Simulation summary

cubic BF4IPb [No. 216] by PBE → D_calc 5.587 g/cm^3, average nearest-neighbor distance 1.958 angstrom, unit-cell parameter a 7.939 angstrom, mean bond length between the Pb site and its 16 nearest neighbours 3.377 angstrom
cubic ordered Na2Se0.25S0.75 [No. 221] by PBE → D_calc 2.036 g/cm^3, average nearest-neighbor distance 2.867 angstrom, unit-cell parameter a 6.640 angstrom, mean bond length between the Na site and its 10 nearest neighbours 3.142 angstrom
LuTaO4 [I-4m2] by PBEsol → D_calc 8.187 g/cm^3, average nearest-neighbor distance 2.006 angstrom, unit-cell parameter a 3.973 angstrom, c-axis lattice parameter 10.79 angstrom, mean bond length between the Lu site and its 6 nearest neighbours 2.212 angstrom; vs experiment: LuTaO4 (phase not stated): density = 9.75 g/cm³
hexagonal B6N5Sb [No. 187] by r2SCAN+D3(BJ) → D_calc 3.057 g/cm^3, average nearest-neighbor distance 1.640 angstrom, unit-cell parameter a 2.841 angstrom, c-axis lattice parameter 19.94 angstrom, mean bond length between the Sb site and its 3 nearest neighbours 1.640 angstrom
Ca2BiTaO6 [P4/mmm] by PBE → D_calc 6.154 g/cm^3, average nearest-neighbor distance 2.228 angstrom, unit-cell parameter a 4.245 angstrom, c-axis lattice parameter 8.477 angstrom, mean bond length between the Ca site and its 12 nearest neighbours 3.005 angstrom
beta-GaS [P63/mmc] by PBE+D3(BJ) → D_calc 3.920 g/cm^3, average nearest-neighbor distance 2.341 angstrom, unit-cell parameter a 3.591 angstrom, c-axis lattice parameter 15.45 angstrom, mean bond length between the S site and its 3 nearest neighbours 2.341 angstrom; vs experiment: density = 3.86 g/cm³ (298 K), a = 3.57, c = 15.4 Å (hexagonal)
trigonal ordered Cd0.5Zn0.5O [No. 156] by PBEsol → D_calc 6.310 g/cm^3, average nearest-neighbor distance 2.012 angstrom, unit-cell parameter a 3.370 angstrom, c-axis lattice parameter 5.614 angstrom, mean bond length between the Cd site and its 4 nearest neighbours 2.161 angstrom
cubic I2Sr [No. 225], (001) in-plane biaxial strain of +1.5% by r²SCAN → D_calc 4.251 g/cm^3, average nearest-neighbor distance 3.512 angstrom, shortest I–neighbor distance in the first coordination shell 3.512 angstrom, largest I–ligand distance in the first coordination shell 3.512 angstrom, lattice strain Δd/d0 of the (001) planes -0.498 %; vs experiment: unstrained I2Sr (Pbca): density = 4.55 g/cm³
cubic Ni2PdSn [No. 225] by PBEsol → D_calc 10.48 g/cm^3, average nearest-neighbor distance 2.602 angstrom, unit-cell parameter a 6.010 angstrom, mean bond length between the Pd site and its 8 nearest neighbours 2.602 angstrom
fcc Fe [Fm-3m] by PBE (remark: not the ground state) → D_calc 8.795 g/cm^3, average nearest-neighbor distance 2.461 angstrom, unit-cell parameter a 3.481 angstrom, mean bond length between the Fe site and its 12 nearest neighbours 2.461 angstrom; vs experiment: density = 7.65 g/cm³ (γ, fcc, high-temperature phase), a = 3.6 Å (γ (fcc))
tetragonal FeGeNi3Zn3 [No. 99] by PBEsol → D_calc 8.621 g/cm^3, average nearest-neighbor distance 2.479 angstrom, unit-cell parameter a 3.572 angstrom, c-axis lattice parameter 7.559 angstrom, mean bond length between the Zn site and its 12 nearest neighbours 2.618 angstrom
trigonal ordered In0.5Ga0.5As [No. 156] by LDA → D_calc 5.598 g/cm^3, average nearest-neighbor distance 2.486 angstrom, unit-cell parameter a 4.119 angstrom, c-axis lattice parameter 20.25 angstrom, mean bond length between the As site and its 4 nearest neighbours 2.527 angstrom
rock-salt SrO [Fm-3m] by rev-vdW-DF2 → D_calc 4.996 g/cm^3, average nearest-neighbor distance 2.582 angstrom, unit-cell parameter a 5.165 angstrom, mean bond length between the Sr site and its 4 nearest neighbours 2.582 angstrom; vs experiment: density = 4.99 g/cm³ (cubic, single crystal, 300 K), a = 5.144 Å (rock-salt)
orthorhombic La2O6W [No. 68] by PBEsol → D_calc 7.032 g/cm^3, average nearest-neighbor distance 2.050 angstrom, unit-cell parameter a 5.720 angstrom, cell length b 16.08 angstrom, c-axis lattice parameter 5.728 angstrom, mean bond length between the La site and its 6 nearest neighbours 2.473 angstrom
trigonal HfSSe [No. 156] by PBE+D3(BJ) → D_calc 6.903 g/cm^3, average nearest-neighbor distance 2.602 angstrom, unit-cell parameter a 3.661 angstrom, c-axis lattice parameter 12.00 angstrom, mean bond length between the Hf site and its 6 nearest neighbours 2.602 angstrom
cubic OSn [No. 216] by rVV10 → D_calc 5.394 g/cm^3, average nearest-neighbor distance 2.379 angstrom, unit-cell parameter a 5.494 angstrom, shortest Sn nearest-neighbor distance 2.379 angstrom; vs experiment: OSn (P4/nmm): density = 6.45 g/cm³ (given as specific gravity)
trigonal ordered In0.5Al0.5P [No. 156] by PBEsol → D_calc 3.710 g/cm^3, average nearest-neighbor distance 2.412 angstrom, unit-cell parameter a 3.999 angstrom, c-axis lattice parameter 6.586 angstrom, mean bond length between the In site and its 4 nearest neighbours 2.511 angstrom
orthorhombic Co3Mo3Ta2 [No. 38] by PBE → D_calc 11.79 g/cm^3, average nearest-neighbor distance 2.582 angstrom, unit-cell parameter a 4.384 angstrom, cell length b 5.217 angstrom, c-axis lattice parameter 10.18 angstrom, mean bond length between the Ta site and its 12 nearest neighbours 2.776 angstrom
rhombohedral ordered ScGa0.5Al0.5Se3 [No. 146] by PBE → D_calc 4.607 g/cm^3, average nearest-neighbor distance 2.604 angstrom, unit-cell parameter a 6.607 angstrom, c-axis lattice parameter 18.89 angstrom, mean bond length between the Se site and its 4 nearest neighbours 2.667 angstrom
AsGa, (110) in-plane biaxial strain of -1% by PBEsol → D_calc 5.373 g/cm^3, average nearest-neighbor distance 2.434 angstrom, shortest As–neighbor distance in the first coordination shell 2.434 angstrom, largest As–ligand distance in the first coordination shell 2.445 angstrom, lattice strain Δd/d0 of the (110) planes 0.578 %; vs experiment: unstrained AsGa (zincblende, F-43m): density = 5.316 g/cm³ (300 K)
hexagonal ordered Sn2Al0.5In0.5N [No. 187] by r²SCAN → D_calc 6.562 g/cm^3, average nearest-neighbor distance 2.586 angstrom, unit-cell parameter a 3.297 angstrom, c-axis lattice parameter 17.33 angstrom, mean bond length between the Sn site and its 3 nearest neighbours 2.474 angstrom
tetragonal ordered SrZr0.5Ti0.5O3 [No. 123] by PBE → D_calc 5.063 g/cm^3, average nearest-neighbor distance 2.157 angstrom, unit-cell parameter a 4.079 angstrom, c-axis lattice parameter 8.088 angstrom, mean bond length between the Zr site and its 6 nearest neighbours 2.065 angstrom
hexagonal SeTeTi [No. 187] by PBE+D3(BJ) → D_calc 6.049 g/cm^3, average nearest-neighbor distance 2.668 angstrom, unit-cell parameter a 3.533 angstrom, c-axis lattice parameter 12.92 angstrom, mean bond length between the Ti site and its 6 nearest neighbours 2.668 angstrom; vs experiment: SeTeTi (CdI2 type, P-3m1): density = 5.79 g/cm³ (X-ray diffraction)
rock-salt PbTe [No. 225], [001] axis strained uniaxially by +2.4% by PBEsol → D_calc 8.163 g/cm^3, average nearest-neighbor distance 3.215 angstrom, shortest Pb–neighbor distance in the first coordination shell 3.215 angstrom, largest Pb–ligand distance in the first coordination shell 3.295 angstrom, mean transverse strain ε_trans -0.075 %; vs experiment: unstrained PbTe (altaite, Fm-3m): density = 8.16 g/cm³ (293 K)